Computed values

r²SCAN run on H_i near the SiO₂/4H-SiC(0001) and (000-1) interfaces (structure model 3), 0.1 Å into the amorphous SiO2 from interface 2, the C face, (000-1), of 4H-SiC against SiO2, bonded to 1 C at charge +1, bonded to 1 Si at charge -1 (remark: one site in one model; a metastable level in HSE06; its depth differs with its charge; the same calculation in HSE06 missed its lab check) finished: 0/-1 trap level above the valence band edge of 4H-SiC = 1.09 eV